Relaxed structures from a DFT study of the reaction O-AlH2(NMe3)* + H2O → O-AlH(OH)(NMe3)* + H2 (co-reactant's ligand exchange; following O-H* + AlH3(NMe3) → O-AlH2(NMe3)* + H2; the grafted Al is bonded to one O of the surface) on α-cristobalite SiO2(101) with 4.9 single silanols per nm²

They can include metastable forms, forms that only their symmetry keeps from distorting, and reference structures, such as a clean host or a free molecule. Many lattices were held, and may come from another functional. Learned potentials proposed many of the starting structures, and made any amorphous part.

A slab (1 Al, 3 C, 26 H, 1 N, 64 O and 32 Si atoms), relaxed in r2SCAN+rVV10 with the first 40 atoms held:
127
Lattice="12.8567 0 0 -2.0524 12.6918 0 0 0 25" pbc="T T F"
H 7.08 2.814 6
H 3.353 5.987 6
H -0.375 9.16 6
H 8.755 12.333 6
H 1.73 0.184 6.474
H 10.859 3.357 6.474
H 7.132 6.53 6.474
H 3.405 9.703 6.474
O 5.86 1.102 7.332
O 2.133 4.275 7.332
O 11.262 7.448 7.332
O 7.535 10.621 7.332
Si 6.589 2.542 7.355
Si 2.862 5.715 7.355
Si -0.866 8.888 7.355
Si 8.264 12.061 7.355
Si 2.254 0.295 7.843
O 9.267 0.518 7.774
Si 11.383 3.467 7.843
O 5.539 3.691 7.774
Si 7.656 6.64 7.843
O 1.812 6.864 7.774
Si 3.929 9.813 7.843
O 10.941 10.037 7.774
O 0 2.816 7.898
O 9.129 5.989 7.898
O 5.402 9.162 7.898
O 1.675 12.335 7.898
Si 5.232 0.017 8.345
O 2.383 1.84 8.29
Si 1.505 3.19 8.345
O 11.512 5.013 8.29
Si 10.634 6.363 8.345
O 7.785 8.186 8.29
Si 6.907 9.536 8.345
O 4.058 11.358 8.29
O 7.806 2.577 8.414
O 4.078 5.75 8.414
O 0.351 8.923 8.414
O 9.481 12.096 8.414
Si 1.646 8.064 8.844
Si 10.779 11.24 8.844
Si 9.108 1.72 8.852
O 10.409 2.677 8.864
Si 5.378 4.893 8.857
O 6.682 5.847 8.865
O 2.954 9.015 8.87
O -0.773 12.192 8.867
O 5.274 0.655 9.828
O 1.548 3.834 9.822
O 10.655 7.005 9.826
O 6.927 10.138 9.846
O 1.394 7.461 10.32
O 10.555 10.662 10.334
O 8.949 1.136 10.351
O 5.185 4.338 10.363
O 0.142 2.113 11.211
O 1.832 11.631 11.22
Si 4.639 0.369 11.282
Si 0.898 3.544 11.263
O 9.24 5.325 11.251
Si 10.016 6.744 11.281
O 5.52 8.481 11.331
Si 6.315 9.891 11.32
O 3.602 1.556 11.644
O -0.148 4.719 11.622
O 9.003 7.942 11.659
O 5.31 11.105 11.677
Si 1.94 7.633 11.829
Si -1.731 10.842 11.834
Si 9.452 1.348 11.878
Si 5.685 4.515 11.897
O 3.407 6.981 11.957
O -0.266 10.186 11.961
O 10.926 0.732 12.123
O 7.161 3.893 12.09
O 2.091 9.186 12.238
O 9.559 2.914 12.255
O 5.789 6.067 12.339
Si 1.267 10.584 12.328
O -1.593 12.398 12.25
O 5.804 0.397 12.404
Si 12.48 1.084 12.357
O 2.057 3.562 12.391
Si 8.699 4.277 12.371
O 11.201 6.749 12.386
Si 4.902 7.418 12.393
O 7.499 9.914 12.428
Si -0.356 5.863 12.748
O 8.413 0.567 12.837
Si 3.379 2.705 12.763
O 4.654 3.694 12.84
O 0.928 6.846 12.824
Si 8.841 9.083 12.802
O 10.114 10.081 12.839
Si 5.086 12.264 12.788
O -0.134 1.766 13.822
O 8.849 4.939 13.849
O 1.419 11.217 13.781
O 4.986 8.024 13.894
H 0.789 1.765 14.122
O 3.006 2.035 14.203
H 9.749 5.055 14.181
O -0.683 5.177 14.19
H -0.386 4.268 14.314
H 4.24 8.523 14.264
O 8.756 8.452 14.291
H -0.355 9.035 14.279
O 4.79 11.634 14.258
H 8.16 7.707 14.42
H 3.538 1.291 14.51
H 5.463 11.067 14.645
H -0.95 11.242 14.996
H 0.661 7.998 15.309
C -0.139 8.739 15.306
H 2.958 9.417 15.346
Al 2.001 10.713 15.339
H -1.047 8.306 15.741
C -0.782 10.951 16.034
N 0.286 9.926 16.085
H 2.246 11.932 16.335
H 11.145 10.549 16.45
H -0.468 11.826 16.607
H 1.319 8.778 17.515
C 0.53 9.532 17.487
H -0.382 9.118 17.931
H 0.849 10.407 18.057

A slab (1 Al, 3 C, 28 H, 1 N, 65 O and 32 Si atoms), relaxed in r2SCAN+rVV10 with the first 40 atoms held:
130
Lattice="12.8567 0 0 -2.0524 12.6918 0 0 0 25" pbc="T T F"
H 7.08 2.814 6
H 3.353 5.987 6
H -0.375 9.16 6
H 8.755 12.333 6
H 1.73 0.184 6.474
H 10.859 3.357 6.474
H 7.132 6.53 6.474
H 3.405 9.703 6.474
O 5.86 1.102 7.332
O 2.133 4.275 7.332
O 11.262 7.448 7.332
O 7.535 10.621 7.332
Si 6.589 2.542 7.355
Si 2.862 5.715 7.355
Si -0.866 8.888 7.355
Si 8.264 12.061 7.355
Si 2.254 0.295 7.843
O 9.267 0.518 7.774
Si 11.383 3.467 7.843
O 5.539 3.691 7.774
Si 7.656 6.64 7.843
O 1.812 6.864 7.774
Si 3.929 9.813 7.843
O 10.941 10.037 7.774
O 0 2.816 7.898
O 9.129 5.989 7.898
O 5.402 9.162 7.898
O 1.675 12.335 7.898
Si 5.232 0.017 8.345
O 2.383 1.84 8.29
Si 1.505 3.19 8.345
O 11.512 5.013 8.29
Si 10.634 6.363 8.345
O 7.785 8.186 8.29
Si 6.907 9.536 8.345
O 4.058 11.358 8.29
O 7.806 2.577 8.414
O 4.078 5.75 8.414
O 0.351 8.923 8.414
O 9.481 12.096 8.414
Si 9.11 1.722 8.85
Si 1.647 8.067 8.848
Si 10.774 11.237 8.849
O 10.41 2.678 8.865
Si 5.379 4.893 8.855
O 6.681 5.85 8.866
O 2.956 9.016 8.869
O -0.772 12.185 8.87
O 5.229 0.618 9.837
O 1.574 3.832 9.823
O 10.698 7.012 9.817
O 6.901 10.155 9.844
O 1.422 7.488 10.338
O 10.504 10.661 10.333
O 8.951 1.153 10.354
O 5.205 4.33 10.362
O 0.271 2.03 11.195
O 9.262 5.294 11.174
Si 4.675 0.37 11.332
Si 0.953 3.495 11.268
Si 10.046 6.707 11.252
Si 6.341 9.917 11.34
O 5.554 8.5 11.37
O 1.92 11.611 11.438
O -0.153 4.621 11.624
O 9.017 7.887 11.624
O 3.626 1.547 11.689
O -0.258 10.132 11.814
Si -1.732 10.776 11.822
O 5.344 11.107 11.779
Si 9.515 1.362 11.86
Si 5.716 4.504 11.891
Si 1.944 7.62 11.86
O 10.991 0.745 12.044
O 3.43 7.003 11.992
O 7.2 3.899 12.091
O 5.928 0.518 12.341
Si 12.544 1.036 12.342
O 9.614 2.925 12.258
Si 8.744 4.28 12.334
O 5.819 6.063 12.322
O -1.587 12.317 12.291
O 2.101 3.558 12.407
O 11.215 6.682 12.374
Si 4.933 7.41 12.392
O 2.051 9.148 12.371
O 7.563 9.926 12.4
Si 1.193 10.539 12.427
Si -0.347 5.781 12.733
Si 3.42 2.704 12.807
O 4.697 3.697 12.849
O 0.95 6.744 12.797
Si 8.846 9.017 12.772
O 10.158 9.964 12.842
Si 5.154 12.339 12.816
O 8.52 0.58 12.853
O -0.107 1.751 13.796
O 8.949 5.013 13.783
O 4.901 8.022 13.914
O 1.053 11.066 13.913
H 9.845 4.948 14.146
H 0.783 1.676 14.173
O -0.688 5.1 14.178
H 8.704 7.342 14.228
O 8.542 8.294 14.198
O 3.088 2.063 14.26
H -0.383 4.191 14.298
H 5.761 8.175 14.326
O 4.843 11.826 14.326
H 0.334 8.536 14.406
H 3.698 1.397 14.622
H 3.993 12.299 14.69
H 3.347 9.23 14.981
H 4.099 10.595 15.002
H 2.793 12.573 15.115
H 1.757 7.921 15.274
H -1.073 10.181 15.327
C 0.735 8.289 15.386
O 3.345 10.087 15.436
Al 1.78 11.219 15.494
H 0.135 7.478 15.82
N 0.697 9.489 16.235
C -0.71 9.932 16.325
H -1.332 9.131 16.744
H 1.196 11.934 16.801
H -0.766 10.815 16.962
H 2.211 8.786 17.52
C 1.186 9.157 17.584
H 0.555 8.386 18.043
H 1.17 10.058 18.199

A slab (1 Al, 3 C, 28 H, 1 N, 65 O and 32 Si atoms), relaxed in r2SCAN+rVV10 with the first 40 atoms held:
130
Lattice="12.8567 0 0 -2.0524 12.6918 0 0 0 25" pbc="T T F"
H 7.08 2.814 6
H 3.353 5.987 6
H -0.375 9.16 6
H 8.755 12.333 6
H 1.73 0.184 6.474
H 10.859 3.357 6.474
H 7.132 6.53 6.474
H 3.405 9.703 6.474
O 5.86 1.102 7.332
O 2.133 4.275 7.332
O 11.262 7.448 7.332
O 7.535 10.621 7.332
Si 6.589 2.542 7.355
Si 2.862 5.715 7.355
Si -0.866 8.888 7.355
Si 8.264 12.061 7.355
Si 2.254 0.295 7.843
O 9.267 0.518 7.774
Si 11.383 3.467 7.843
O 5.539 3.691 7.774
Si 7.656 6.64 7.843
O 1.812 6.864 7.774
Si 3.929 9.813 7.843
O 10.941 10.037 7.774
O 0 2.816 7.898
O 9.129 5.989 7.898
O 5.402 9.162 7.898
O 1.675 12.335 7.898
Si 5.232 0.017 8.345
O 2.383 1.84 8.29
Si 1.505 3.19 8.345
O 11.512 5.013 8.29
Si 10.634 6.363 8.345
O 7.785 8.186 8.29
Si 6.907 9.536 8.345
O 4.058 11.358 8.29
O 7.806 2.577 8.414
O 4.078 5.75 8.414
O 0.351 8.923 8.414
O 9.481 12.096 8.414
Si 1.647 8.065 8.848
Si 10.773 11.238 8.845
Si 9.11 1.721 8.851
O 10.409 2.68 8.863
Si 5.379 4.893 8.854
O 6.682 5.848 8.866
O 2.955 9.014 8.869
O -0.773 12.185 8.869
O 5.274 0.632 9.842
O 1.544 3.826 9.825
O 10.691 7.01 9.819
O 6.917 10.145 9.844
O 1.413 7.478 10.335
O 10.494 10.66 10.326
O 8.957 1.154 10.352
O 5.192 4.326 10.358
O 0.176 2.067 11.217
O 9.244 5.304 11.183
O 1.819 11.6 11.212
Si 4.65 0.327 11.303
Si 0.911 3.509 11.269
Si 10.027 6.719 11.252
O 5.529 8.487 11.333
Si 6.315 9.909 11.323
O -0.148 4.673 11.639
O 9 7.905 11.61
O 3.619 1.521 11.68
O 5.319 11.11 11.712
Si 11.081 10.795 11.823
Si 9.454 1.363 11.881
Si 5.692 4.503 11.889
Si 1.929 7.641 11.856
O -0.31 10.129 11.862
O 3.403 7.008 12.008
O 10.925 0.738 12.124
O 7.177 3.905 12.094
O 9.584 2.932 12.265
Si 8.72 4.289 12.34
O 5.785 6.06 12.319
O 2.04 9.187 12.309
Si 1.188 10.575 12.302
O -1.629 12.34 12.275
O 5.79 0.32 12.448
Si 12.484 1.052 12.365
O 2.079 3.541 12.385
O 11.188 6.708 12.382
Si 4.915 7.419 12.384
O 7.511 9.898 12.416
Si -0.362 5.83 12.748
O 8.395 0.623 12.827
Si 3.397 2.686 12.781
O 4.675 3.678 12.839
O 0.916 6.819 12.825
Si 8.816 9.018 12.774
O 10.105 9.999 12.844
Si 5.12 12.254 12.86
O 1.187 11.254 13.74
O -0.12 1.742 13.824
O 8.917 5.027 13.788
O 4.894 8.048 13.89
H 0.802 1.733 14.128
O 3.011 2.075 14.24
H 9.811 4.969 14.156
O -0.7 5.154 14.195
H 8.654 7.32 14.204
O 8.58 8.284 14.205
H -0.372 4.257 14.335
H 5.727 8.364 14.261
H -0.193 8.92 14.396
O 5.104 11.683 14.352
H 3.582 1.419 14.658
H 4.437 11.053 14.721
H 6.073 2.291 14.847
H 3.463 9.271 14.853
H -1.151 10.979 15.119
H 6.29 1.677 15.214
Al 1.824 11.01 15.323
H 1.072 8.116 15.358
C 0.14 8.681 15.407
O 3.258 10.045 15.391
H -0.627 8.074 15.899
N 0.358 9.938 16.163
C -0.889 10.738 16.15
H 1.898 12.35 16.178
H 11.151 10.168 16.606
H -0.73 11.662 16.709
H 1.652 9.028 17.553
C 0.736 9.618 17.558
H -0.067 9.054 18.045
H 0.911 10.547 18.104

A slab (1 Al, 3 C, 28 H, 1 N, 65 O and 32 Si atoms), relaxed in r2SCAN+rVV10 with the first 40 atoms held:
130
Lattice="12.8567 0 0 -2.0524 12.6918 0 0 0 25" pbc="T T F"
H 7.08 2.814 6
H 3.353 5.987 6
H -0.375 9.16 6
H 8.755 12.333 6
H 1.73 0.184 6.474
H 10.859 3.357 6.474
H 7.132 6.53 6.474
H 3.405 9.703 6.474
O 5.86 1.102 7.332
O 2.133 4.275 7.332
O 11.262 7.448 7.332
O 7.535 10.621 7.332
Si 6.589 2.542 7.355
Si 2.862 5.715 7.355
Si -0.866 8.888 7.355
Si 8.264 12.061 7.355
Si 2.254 0.295 7.843
O 9.267 0.518 7.774
Si 11.383 3.467 7.843
O 5.539 3.691 7.774
Si 7.656 6.64 7.843
O 1.812 6.864 7.774
Si 3.929 9.813 7.843
O 10.941 10.037 7.774
O 0 2.816 7.898
O 9.129 5.989 7.898
O 5.402 9.162 7.898
O 1.675 12.335 7.898
Si 5.232 0.017 8.345
O 2.383 1.84 8.29
Si 1.505 3.19 8.345
O 11.512 5.013 8.29
Si 10.634 6.363 8.345
O 7.785 8.186 8.29
Si 6.907 9.536 8.345
O 4.058 11.358 8.29
O 7.806 2.577 8.414
O 4.078 5.75 8.414
O 0.351 8.923 8.414
O 9.481 12.096 8.414
Si 9.106 1.72 8.848
Si 10.778 11.237 8.848
O 10.411 2.673 8.866
Si 5.381 4.894 8.85
O 6.682 5.85 8.864
Si 1.65 8.065 8.852
O 2.954 9.018 8.865
O -0.776 12.194 8.868
O 5.227 0.626 9.843
O 1.532 3.807 9.837
O 10.686 7.015 9.817
O 6.924 10.181 9.826
O 8.904 1.149 10.344
O 1.451 7.469 10.34
O 10.549 10.652 10.334
O 5.212 4.323 10.353
O 9.288 5.287 11.195
O 5.485 8.497 11.221
Si 4.607 0.386 11.318
O 0.143 2.129 11.312
Si 0.906 3.558 11.298
Si 10.025 6.728 11.252
Si 6.277 9.907 11.276
O 1.763 11.675 11.347
O -0.134 4.746 11.639
O 8.966 7.893 11.595
O 3.609 1.614 11.673
O 5.263 11.103 11.662
Si 9.436 1.336 11.86
Si 5.728 4.542 11.873
Si 1.959 7.679 11.864
Si 11.085 10.796 11.852
O 10.898 0.677 12.034
O -0.306 10.156 11.998
O 7.201 3.921 12.098
O 3.428 7.037 12.064
O 9.581 2.893 12.27
Si 8.75 4.276 12.349
O 5.841 6.106 12.259
O 2.08 9.231 12.258
O -1.654 12.351 12.292
O 5.815 0.428 12.4
Si 12.434 1.043 12.366
O 2.076 3.6 12.414
O 11.182 6.762 12.384
Si 4.956 7.456 12.353
O 7.449 9.895 12.39
Si 1.206 10.594 12.442
Si 8.76 9.02 12.743
O 8.403 0.571 12.835
Si 3.422 2.778 12.783
O 4.693 3.766 12.838
Si -0.356 5.901 12.753
O 0.924 6.88 12.828
O 10.036 10.011 12.812
Si 5.084 12.264 12.774
O -0.206 1.733 13.836
O 8.968 4.997 13.799
O 5.092 8.148 13.82
O 1.309 11.151 13.908
H 9.872 4.962 14.147
O -0.718 5.223 14.194
H 8.692 7.358 14.235
H 5.979 8.188 14.201
O 8.463 8.294 14.171
O 3.299 2.168 14.289
O 4.914 11.655 14.276
H -0.246 4.417 14.427
H -0.958 9.657 14.432
H 4.584 10.752 14.377
H 2.514 1.652 14.522
H 12.523 1.17 14.605
H 1.051 8.469 14.854
H 4.481 1.036 15.003
H 3.584 12.637 15.151
O 4.783 0.254 15.509
C -1.134 9.839 15.489
H -1.594 10.822 15.613
Al 1.427 11.447 15.647
C 0.827 8.531 15.919
H 11.036 9.069 15.868
H 0.273 12.502 16.108
H 0.19 7.68 16.197
N 0.147 9.805 16.203
H 2.597 10.661 16.433
H 1.762 8.491 16.477
C -0.082 9.927 17.649
H -0.615 10.857 17.851
H -0.672 9.079 18.022
H 0.882 9.951 18.161

A slab (1 Al, 3 C, 28 H, 1 N, 65 O and 32 Si atoms), relaxed in r2SCAN+rVV10 with the first 40 atoms held:
130
Lattice="12.8567 0 0 -2.0524 12.6918 0 0 0 25" pbc="T T F"
H 7.08 2.814 6
H 3.353 5.987 6
H -0.375 9.16 6
H 8.755 12.333 6
H 1.73 0.184 6.474
H 10.859 3.357 6.474
H 7.132 6.53 6.474
H 3.405 9.703 6.474
O 5.86 1.102 7.332
O 2.133 4.275 7.332
O 11.262 7.448 7.332
O 7.535 10.621 7.332
Si 6.589 2.542 7.355
Si 2.862 5.715 7.355
Si -0.866 8.888 7.355
Si 8.264 12.061 7.355
Si 2.254 0.295 7.843
O 9.267 0.518 7.774
Si 11.383 3.467 7.843
O 5.539 3.691 7.774
Si 7.656 6.64 7.843
O 1.812 6.864 7.774
Si 3.929 9.813 7.843
O 10.941 10.037 7.774
O 0 2.816 7.898
O 9.129 5.989 7.898
O 5.402 9.162 7.898
O 1.675 12.335 7.898
Si 5.232 0.017 8.345
O 2.383 1.84 8.29
Si 1.505 3.19 8.345
O 11.512 5.013 8.29
Si 10.634 6.363 8.345
O 7.785 8.186 8.29
Si 6.907 9.536 8.345
O 4.058 11.358 8.29
O 7.806 2.577 8.414
O 4.078 5.75 8.414
O 0.351 8.923 8.414
O 9.481 12.096 8.414
Si 5.381 4.896 8.849
Si 10.776 11.239 8.837
Si 9.106 1.72 8.851
O 10.41 2.673 8.866
O 6.683 5.851 8.865
Si 1.646 8.065 8.854
O 2.956 9.014 8.867
O -0.774 12.191 8.869
O 5.237 0.623 9.847
O 1.55 3.796 9.843
O 10.676 7.014 9.819
O 6.955 10.155 9.836
O 1.419 7.485 10.344
O 10.515 10.638 10.306
O 8.915 1.148 10.35
O 5.211 4.338 10.354
O 9.32 5.257 11.201
Si 4.643 0.353 11.328
O 0.153 2.099 11.282
Si 0.932 3.518 11.306
Si 10.045 6.704 11.264
O 5.52 8.486 11.26
Si 6.341 9.881 11.299
O 1.842 11.619 11.346
O 8.974 7.849 11.644
O 3.624 1.548 11.72
O -0.105 4.705 11.662
O 5.325 11.081 11.665
Si -1.741 10.77 11.794
Si 9.464 1.32 11.865
Si 5.73 4.53 11.876
Si 1.951 7.654 11.864
O -0.277 10.114 11.857
O 10.93 0.667 12.024
O 3.424 6.991 11.981
O 7.208 3.918 12.077
O -1.605 12.322 12.244
O 9.587 2.874 12.288
O 5.819 6.085 12.319
Si 4.933 7.436 12.337
O 2.086 9.193 12.313
O 5.859 0.408 12.404
Si 12.473 1.01 12.352
O 2.092 3.53 12.434
Si 8.757 4.258 12.352
O 11.219 6.737 12.375
O 7.507 9.86 12.417
Si 1.197 10.556 12.406
O 8.444 0.54 12.846
Si 3.447 2.727 12.821
O 4.703 3.739 12.827
Si -0.335 5.865 12.767
O 0.95 6.84 12.848
Si 8.832 8.999 12.781
O 10.106 9.995 12.79
Si 5.124 12.238 12.771
O -0.177 1.646 13.841
O 8.938 4.978 13.806
O 5.046 8.209 13.774
O 1.137 11.147 13.862
H 9.841 4.992 14.155
O -0.713 5.198 14.207
O 4.886 11.573 14.247
O 3.404 2.169 14.339
H 8.534 7.395 14.291
O 8.724 8.34 14.257
H 4.93 10.609 14.297
H -0.268 4.376 14.44
H -0.701 9.26 14.416
H 0.278 1.095 14.491
H 4.846 7.712 14.572
H 10.983 11.421 14.594
H 2.745 1.528 14.69
H 4.628 0.937 14.969
H 3.511 12.35 15.118
O 4.76 0.104 15.463
C -0.622 9.193 15.5
Al 1.101 11.636 15.543
H 2.241 0.328 15.668
C 10.932 11.215 15.661
H 0.335 8.738 15.765
H 11.412 8.569 15.873
H 10.054 10.585 15.853
N -0.689 10.544 16.09
H 10.83 12.154 16.209
H 1.889 10.696 16.578
C -0.705 10.428 17.558
H 0.176 9.878 17.887
H 11.242 9.913 17.892
H -0.678 11.428 17.999

A slab (1 Al, 3 C, 28 H, 1 N, 65 O and 32 Si atoms), relaxed in r2SCAN+rVV10 with the first 40 atoms held:
130
Lattice="12.8567 0 0 -2.0524 12.6918 0 0 0 25" pbc="T T F"
H 7.08 2.814 6
H 3.353 5.987 6
H -0.375 9.16 6
H 8.755 12.333 6
H 1.73 0.184 6.474
H 10.859 3.357 6.474
H 7.132 6.53 6.474
H 3.405 9.703 6.474
O 5.86 1.102 7.332
O 2.133 4.275 7.332
O 11.262 7.448 7.332
O 7.535 10.621 7.332
Si 6.589 2.542 7.355
Si 2.862 5.715 7.355
Si -0.866 8.888 7.355
Si 8.264 12.061 7.355
Si 2.254 0.295 7.843
O 9.267 0.518 7.774
Si 11.383 3.467 7.843
O 5.539 3.691 7.774
Si 7.656 6.64 7.843
O 1.812 6.864 7.774
Si 3.929 9.813 7.843
O 10.941 10.037 7.774
O 0 2.816 7.898
O 9.129 5.989 7.898
O 5.402 9.162 7.898
O 1.675 12.335 7.898
Si 5.232 0.017 8.345
O 2.383 1.84 8.29
Si 1.505 3.19 8.345
O 11.512 5.013 8.29
Si 10.634 6.363 8.345
O 7.785 8.186 8.29
Si 6.907 9.536 8.345
O 4.058 11.358 8.29
O 7.806 2.577 8.414
O 4.078 5.75 8.414
O 0.351 8.923 8.414
O 9.481 12.096 8.414
Si 9.106 1.72 8.85
Si 5.381 4.896 8.846
O 10.41 2.673 8.866
O 6.683 5.851 8.864
Si 1.649 8.064 8.852
O 2.954 9.019 8.866
Si 10.777 11.238 8.85
O -0.774 12.192 8.867
O 1.541 3.814 9.832
O 10.689 7.013 9.818
O 6.928 10.184 9.824
O 5.214 0.613 9.851
O 8.905 1.156 10.35
O 5.214 4.324 10.348
O 1.452 7.457 10.336
O 10.542 10.662 10.338
O 9.285 5.287 11.195
O 5.473 8.512 11.213
Si 4.622 0.373 11.338
O 0.173 2.1 11.276
Si 0.908 3.541 11.284
Si 10.031 6.724 11.254
Si 6.281 9.913 11.274
O 1.782 11.662 11.4
O -0.156 4.708 11.626
O 8.976 7.892 11.6
O 3.627 1.601 11.713
O 5.273 11.112 11.665
Si 9.45 1.341 11.864
Si 5.736 4.564 11.861
Si 1.958 7.652 11.862
Si 11.088 10.793 11.856
O 10.92 0.702 12.019
O -0.306 10.141 11.976
O 7.198 3.924 12.099
O 3.435 7.023 12.061
O 5.864 6.128 12.238
O 9.58 2.899 12.278
Si 4.958 7.464 12.343
O 2.07 9.2 12.269
O -1.638 12.345 12.307
O 5.839 0.441 12.407
Si 12.457 1.042 12.366
O 2.082 3.613 12.398
Si 8.748 4.279 12.351
O 11.192 6.746 12.384
O 7.452 9.889 12.389
Si 1.197 10.563 12.465
Si -0.359 5.862 12.745
Si 8.765 9.019 12.747
O 8.428 0.566 12.842
Si 3.431 2.8 12.768
O 4.68 3.818 12.829
O 0.932 6.829 12.817
O 10.041 10.009 12.817
Si 5.103 12.268 12.783
O -0.229 1.731 13.838
O 8.955 5.007 13.799
O 5.095 8.148 13.814
O 1.26 11.076 13.947
O 3.259 2.122 14.248
H 9.854 4.964 14.158
O -0.709 5.162 14.179
H 8.686 7.353 14.232
H 5.985 8.194 14.189
O 8.46 8.291 14.171
H -0.382 4.264 14.311
O 4.907 11.652 14.278
H -0.904 9.462 14.416
H 4.626 10.733 14.374
H 0.321 1.252 14.468
H 1.158 8.339 14.807
H 4.335 0.849 14.898
H 3.176 2.712 15.003
H 3.506 12.557 15.13
O 4.702 0.164 15.491
C -1.084 9.607 15.479
H -1.573 10.572 15.63
Al 1.406 11.302 15.698
H 11.11 8.806 15.836
C 0.923 8.352 15.871
H 0.314 7.47 16.11
N 0.198 9.59 16.194
H 0.257 12.275 16.295
H 1.855 8.325 16.435
H 2.633 10.542 16.426
C -0.04 9.656 17.642
H -0.601 10.562 17.873
H -0.604 8.777 17.983
H 0.921 9.692 18.16

A slab (1 Al, 3 C, 28 H, 1 N, 65 O and 32 Si atoms), relaxed in r2SCAN+rVV10 with the first 40 atoms held:
130
Lattice="12.8567 0 0 -2.0524 12.6918 0 0 0 25" pbc="T T F"
H 7.08 2.814 6
H 3.353 5.987 6
H -0.375 9.16 6
H 8.755 12.333 6
H 1.73 0.184 6.474
H 10.859 3.357 6.474
H 7.132 6.53 6.474
H 3.405 9.703 6.474
O 5.86 1.102 7.332
O 2.133 4.275 7.332
O 11.262 7.448 7.332
O 7.535 10.621 7.332
Si 6.589 2.542 7.355
Si 2.862 5.715 7.355
Si -0.866 8.888 7.355
Si 8.264 12.061 7.355
Si 2.254 0.294 7.843
O 9.266 0.518 7.774
Si 11.383 3.467 7.843
O 5.539 3.691 7.774
Si 7.656 6.64 7.843
O 1.812 6.864 7.774
Si 3.929 9.813 7.843
O 10.942 10.037 7.774
O 0 2.816 7.898
O 9.129 5.989 7.898
O 5.402 9.162 7.898
O 1.675 12.335 7.898
Si 5.232 0.017 8.345
O 2.383 1.84 8.29
Si 1.505 3.19 8.345
O 11.512 5.013 8.29
Si 10.634 6.363 8.345
O 7.785 8.186 8.29
Si 6.907 9.536 8.345
O 4.058 11.358 8.29
O 7.806 2.577 8.414
O 4.078 5.75 8.414
O 0.351 8.923 8.414
O 9.48 12.096 8.414
Si 1.645 8.065 8.843
Si 10.78 11.241 8.841
Si 9.108 1.718 8.852
O 10.407 2.678 8.865
Si 5.377 4.894 8.853
O 6.682 5.847 8.869
O 2.956 9.012 8.871
O -0.773 12.194 8.866
O 5.284 0.66 9.825
O 1.558 3.842 9.819
O 10.638 7.002 9.831
O 6.931 10.122 9.854
O 8.954 1.125 10.348
O 1.382 7.461 10.316
O 10.565 10.654 10.324
O 5.18 4.329 10.356
O 0.152 2.119 11.197
O 1.882 11.605 11.212
Si 4.665 0.353 11.282
Si 0.915 3.543 11.262
O 9.26 5.343 11.311
Si 10.037 6.767 11.31
Si 6.355 9.89 11.346
O 5.56 8.477 11.386
O -0.127 4.716 11.635
O 3.611 1.522 11.654
O 9.039 7.958 11.726
O 5.336 11.098 11.693
Si 1.961 7.618 11.813
Si -1.695 10.844 11.812
Si 9.482 1.333 11.866
Si 5.694 4.48 11.884
O 3.432 6.961 11.883
O -0.231 10.177 11.919
O 10.955 0.713 12.098
O 7.175 3.862 12.052
O 9.59 2.902 12.232
O 2.124 9.165 12.238
O -1.537 12.407 12.202
Si 12.508 1.072 12.335
Si 1.296 10.564 12.314
O 5.835 0.393 12.398
O 2.081 3.547 12.383
Si 8.708 4.246 12.365
O 5.801 6.028 12.35
O 11.249 6.765 12.383
Si 4.91 7.379 12.38
O 7.538 9.931 12.447
O 8.448 0.565 12.841
Si 3.391 2.678 12.766
O 4.677 3.657 12.837
Si -0.325 5.864 12.756
O 0.978 6.824 12.828
O 10.159 10.119 12.836
Si 5.117 12.265 12.795
Si 8.885 9.115 12.87
O -0.116 1.739 13.807
O 1.431 11.198 13.769
O 8.794 4.834 13.887
O 4.924 7.898 13.924
H 0.803 1.731 14.118
O 3.015 2.022 14.21
H 9.676 5.028 14.231
O -0.666 5.191 14.201
H -0.376 9.037 14.249
H -0.344 4.294 14.35
H 4.23 8.485 14.268
O 4.821 11.651 14.271
O 8.846 8.573 14.371
H 3.54 1.275 14.521
H 8.179 7.909 14.702
H 5.553 11.247 14.745
H 7.473 5.978 14.793
H 6.298 6.996 14.917
H -0.944 11.253 14.993
O 7.176 6.771 15.267
H 0.622 7.977 15.275
C -0.169 8.729 15.275
H 2.948 9.388 15.33
Al 1.987 10.683 15.334
H -1.086 8.306 15.699
C -0.793 10.938 16.026
N 0.268 9.904 16.067
H 2.242 11.898 16.334
H 11.126 10.529 16.417
H -0.481 11.795 16.625
H 1.286 8.726 17.484
C 0.506 9.49 17.465
H -0.412 9.081 17.902
H 0.834 10.354 18.045
